Q: What does r2SCAN give for aluminum solute at the Σ7 CSL symmetric tilt boundary (321)[-111] in fcc copper (substitutional at a Cu site 0.7 Å from the GB plane, one solute per 0.96 nm²) (remark: this method missed its lab check)?
A: The solute binding energy relative to a substitutional site in bulk Cu, negative if bound is 0.00 eV.